Compound	Symmetry	Case	Theory	Remark	Result
Ta2MoN3	P-62m	(10-11) surface, 9.7 Å film	r2SCAN meta-GGA	-	mean distance to the nearest neighbour 2.025 Å; distance between the film's outermost nuclei 8.867 Å; shortest distance between two atoms 1.947 Å
CsI2Br	Pnma	(001) slab, 14.5 Å film	r2SCAN meta-GGA	-	electron affinity 4.03 eV
Al5Ga3As6Sb2	Cm	-	r2SCAN meta-GGA	-	calculated band gap 0.70 eV
In2S3	-	Br dopant on a S site (Br_S) (site 3 of 3) in a sheet, 1 in 12	r2SCAN+D4	doubtful	net spin moment of the cell 0.332 μB; largest spin moment on one atom 0.070 μB
Mg3Y3AgCuZn	P-6	neutral Cu-on-Mg antisite, 27-atom cell	r2SCAN meta-GGA	-	density of states within about 0.4 eV of the Fermi level 0.773 states/eV per atom
Fe3Al2Si3	P-1	Li substituting for Al (15-fold site), 1 in 8	r2SCAN meta-GGA	doubtful: the moment doesn't fit the electron count, so bands are partly filled on this k-mesh	net spin moment of the cell 1.704 μB; largest spin moment on one atom 1.110 μB
MnCoPdAu6	Cm	-	HISS	-	calculated band gap 0.00 eV
CaIn2Te4	I422	-	HSE06 hybrid DFT	-	formation energy -0.77 eV/atom
Sr2Mg4SnGe3	P-4m2	neutral Mg-site vacancy (V_Mg) (site 2 of 3), 30-atom cell, from the pure elements	rev-vdW-DF2	doubtful: it includes the strain energy of another functional's geometry	formation energy 1.85 eV
ordered Cd0.75Zn0.25S	P3m1	-	HSE06 hybrid DFT	-	calculated widest gap near the Fermi level 2.269 eV; calculated gap between filled and empty levels 2.269 eV
Ba6Ni2S3O5	C2	-	r2SCAN meta-GGA	doubtful: it includes the strain energy of another functional's geometry	energy of mixing from Ba3NiO4 and Ba3NiS4 in the R-3c structure 82.24 meV/atom
Zr3FeN	Cmcm	-	HSE06 hybrid DFT	-	density of states within about 0.2 eV of the Fermi level 0.335 states/eV per atom
ordered MoS0.5Te1.5	Pm	-	r2SCAN-L	-	density of states within about 0.4 eV of the Fermi level 0.334 states/eV per atom
CoAg	P3m1	(11-20) slab, 8.1 Å film	HSE06 hybrid DFT	doubtful: the cells may be in different spin or electronic states, so their differences needn't come from the stated change	net magnetic moment 1.03 μB/atom
Mg4AgGa5	P4/mmm	(101) surface, 11.9 Å film	BEEF-vdW	doubtful: the cells may differ in a second way, such as a distortion that only some of them made, so their differences needn't come from the stated change	work function 3.88 eV
NbMoIr4Al2	P4/mmm	-	DFT (PBEsol)	-	density of states within about 0.4 eV of the Fermi level 0.421 states/eV per atom
Ti11Sb5	C2	-	r2SCAN meta-GGA	-	density of states within about 0.4 eV of the Fermi level 0.945 states/eV per atom
K3LaBr6	R-3	(11-20) surface, 12.4 Å film	SOGGA	-	electron affinity 2.87 eV
Cs5F4Cl	C2/m	neutral F-site vacancy (V_F) (site 1 of 2), 30-atom cell	TM	doubtful: the moment doesn't fit the electron count, so bands are partly filled on this k-mesh	net spin moment of the cell 0.819 μB; largest spin moment on one atom 0.020 μB
ZrIrP	P31m	Ru substituting for Ir, 1 in 9	r2SCAN+rVV10	doubtful: it includes the strain energy of another functional's geometry	substitution energy -0.20 eV
beta-TeI	-	nanosheet, 1 layer	vdW-DF3-opt1	-	electron affinity 4.91 eV
HfFeAuSi2	I-4m2	-	r2SCAN meta-GGA	-	volume 14.9 Å³/atom
Ta2NbMoSe8	P-6m2	Sb dopant on a Nb site (Sb_Nb), 1 in 4	r2SCAN+D3(BJ)	doubtful: the cells may differ in a second way, such as a distortion that only some of them made, so their differences needn't come from the stated change	density of states within about 0.4 eV of the Fermi level 0.433 states/eV per atom
HfRh4Zn2Ga	P4/mmm	neutral Hf-site vacancy (V_Hf), 32-atom cell, from the pure elements	r2SCAN meta-GGA	-	formation energy 4.96 eV
IrPt2CuAl8	C222	neutral Al-site vacancy (V_Al) (next to 11 Al, 1 Cu, 1 Ir and 2 Pt), 36-atom cell	DFT (PBEsol)	-	density of states within about 0.4 eV of the Fermi level 0.401 states/eV per atom
Sr2MgRhO6	R-3	Cl dopant on an O site (Cl_O), 1 in 18	DFT-LDA	not the ground state; doubtful: it includes the strain energy of another functional's geometry	substitution energy 1.19 eV
MnFeAl	P4/nmm	(100) slab, 11.2 Å film	PBEsol+DMFT	-	largest lasting moment of a d shell in the paramagnet 3.370 μB; largest instantaneous moment of a d shell 3.552 μB
Ge5Si	C2/m	-	PET-OMAD-S (machine-learned potential)	-	shear modulus (Hill average) 41.34 GPa; Young's modulus (Hill average) 103.2 GPa; Poisson's ratio (Hill average) 0.248; Vickers hardness (empirical estimate) 6.242 GPa; longitudinal speed of sound in a polycrystal 5.033 km/s; transverse speed of sound in a polycrystal 2.913 km/s
Y4C2Te	R-3m	(11-20) surface, 9.2 Å film	HSE06 hybrid DFT	-	density of states within about 0.2 eV of the Fermi level 0.263 states/eV per atom
Cs2TeOF4	Cmcm	Bi dopant on a Te site (Bi_Te), 1 in 4	r2SCAN+D3(BJ)-ATM	-	calculated widest gap near the Fermi level 3.783 eV; calculated gap between filled and empty levels 1.818 eV
BaGa3	P6_3/mmc	(10-11) slab, 10.9 Å film	HISS+SOC	doubtful: this k-mesh is coarse for a metal	work function 3.54 eV
Cu2HgSiS4	Pmn21	Fe substituting for Cu, 1 in 8	DFT (PBEsol)	-	calculated widest gap near the Fermi level 0.233 eV; calculated gap between filled and empty levels 0.000 eV